When the KNCO (112̄0) surface (space group R3m, rhombohedral) (thickness t = 10.4 Å) is calculated with r2SCAN+rVV10, the IP is 5.71 eV.
When a (10-10) film of Li3LaAs2 (about 11 Å thick, with Ag for the outermost Li) is calculated with HSE, the IP is 5.04 eV.